Q: What does Boltzmann equation in the hybrid HSE06 give for CuNbO3F (No. 2) (temperature: 300)?
A: The HSE06 average phonon linewidth-to-frequency ratio at 300 K is 2.1 % and the proportion of κ_lat carried by interband phonon tunnelling at 300 K in HSE06 is 7.21 %.